1. arsenic dangling bond (backed by two gallium atoms and one indium atom) with added chlorine near the interface of In0.5Ga0.5As(110) with Al2O3, 1.0 Å into the In0.5Ga0.5As from interface 2, the lower (110) face of In0.5Ga0.5As against Al2O3: TASK (remark: one site in one model; a lower structure may be missing; the passivant also bonds to other atoms; the passivant doesn't stay bonded at the defect; the defect moves or rebonds away from this site; a nearby site is lower; a lower state of another sort isn't counted; the same calculation in HSE06 missed its lab check) (0/-2) charge transition level above the VBM of In0.5Ga0.5As 0.83 eV